First-principles data

Compound	Space group	Method	Result
Pt2NiCuAl2	R3m	r²SCAN	density of states within about 0.2 eV of the Fermi level 0.466 states/eV per atom
CsIBr₆	R3̄m	r2SCAN+D3(BJ)-ATM	mean electronic relative permittivity 5.972; long-wavelength refractive index (mean over directions) 2.444